According to DFT (PBEsol), a nickel substitutional on iridium in a sheet of FIrS (substituted fraction x = 1/12) has a substitution energy of -0.13 eV.
According to vdW-DF-C09, a bismuth substitutional on tin in suredaite (PbS3Sn) (substituted fraction x = 1/8) (remark: doubtful: it includes the strain energy of another functional's geometry) has a substitution energy of 1.13 eV.
At the r²SCAN+SOC level, W substituting for Nb in cubic perovskite BaNbO3 (Pm-3m) (1 in 7) (remark: doubtful: it includes the strain energy of another functional's geometry) shows a substitution energy of 2.66 eV.
At the OFR2 level, Au substituting for Ni (site 1 of 2) in Ni2CuAl (I-4m2) (1 in 16) (remark: doubtful: it includes the strain energy of another functional's geometry) shows a substitution energy of 0.40 eV.
According to PET-MAD-S 1.6 (machine-learned potential), a thallium substitutional on cadmium in CdMg2Se2Te (No. 8) (substituted fraction x = 1/6) has a substitution energy of 1.35 eV.
At the PET-MAD-S 1.6 (machine-learned potential) level, Cd substituting for Mg in Mg2LaZn3 (P6/mmm) (1 in 12) shows a substitution energy of -0.11 eV.
At the r2SCAN meta-GGA level, Br substituting for Cl (site 2 of 2) in RbCl (R3m) (1 in 14) shows a substitution energy of 0.34 eV.
According to r2SCAN meta-GGA, a lead substitutional on gallium (2-fold site) in Ga9Ni2Sr (No. 191) (substituted fraction x = 1/18) (remark: doubtful: the cell's symmetry or starting geometry may have kept it from a lower structure) has a substitution energy of 1.66 eV.
At the HSE06 hybrid DFT level, Cd substituting for Sn in Ni2SnAs (Pmmn) (1 in 8) shows a substitution energy of 0.64 eV.
According to DFT-LDA, a bismuth substitutional on germanium in As2GeLa4 (No. 122) (substituted fraction x = 1/4) (remark: doubtful: it includes the strain energy of another functional's geometry) has a substitution energy of -0.15 eV.
At the MACE-MPA-0 (machine-learned potential) level, an arsenic substitutional on tin in Ba2Ga5SnSr3 (No. 187) (substituted fraction x = 1/4) shows a substitution energy of -0.43 eV.
According to r2SCAN meta-GGA, a magnesium substitutional on aluminum (next to 4 P) in Al3InP3Sb (No. 160) (substituted fraction x = 1/12) has a substitution energy of 0.25 eV.
According to r2SCAN meta-GGA, an oxygen substitutional on carbon in CMgScZr2 (No. 123) (substituted fraction x = 1/6) has a substitution energy of -4.20 eV.
According to r²SCAN+rVV10, a chlorine substitutional on bromine (next to 6 K) in Br3CsK2 (No. 164) (substituted fraction x = 1/12) has a substitution energy of -0.24 eV.
At the vdW-DF2 level, Co substituting for Ag in BaScAgS2Se (Cmcm) (1 in 6) (remark: doubtful: it includes the strain energy of another functional's geometry) shows a substitution energy of 0.02 eV.
At the optB88-vdW level, an aluminum substitutional on gallium in Ag2Ga2SSe3 (No. 5) (substituted fraction x = 1/8) (remark: doubtful: it includes the strain energy of another functional's geometry) shows a substitution energy of -1.10 eV.
At the r2SCAN meta-GGA level, a copper substitutional on silver in AgGa2LaRh (No. 67) (substituted fraction x = 1/6) shows a substitution energy of -0.35 eV.
According to HSE06 hybrid DFT, a selenium substitutional on germanium in chalcopyrite cadmium germanium phosphide (substituted fraction x = 1/8) has a substitution energy of 2.86 eV.
According to BEEF-vdW, a phosphorus substitutional on tellurium in La3STe2 (No. 164) (substituted fraction x = 1/8) (remark: doubtful: it includes the strain energy of another functional's geometry) has a substitution energy of -0.33 eV.
At the r2SCAN meta-GGA level, an indium substitutional on tin (site 3 of 3) in S4Se3Sn4Te (No. 8) (substituted fraction x = 1/8) shows a substitution energy of 0.09 eV.
According to HSE06+D3(BJ), a rhodium substitutional on tin in CdI2-type tin(IV) selenide (substituted fraction x = 1/9) (remark: doubtful: it includes the strain energy of another functional's geometry) has a substitution energy of -0.05 eV.
According to rev-vdW-DF2, Ta substituting for Nb (4-fold site) in Nb2W2S5Te3 (Pm) (1 in 4) has a substitution energy of 0.05 eV.
At the r²SCAN+rVV10 level, an aluminum substitutional on manganese in B2 MnNi (No. 221) (substituted fraction x = 1/16) (remark: doubtful: it includes the strain energy of another functional's geometry) shows a substitution energy of -0.56 eV.
At the r2SCAN meta-GGA level, a chlorine substitutional on bromine (next to 1 Fe) in Br5Cs3Fe (No. 140) (substituted fraction x = 1/20) shows a substitution energy of -0.35 eV.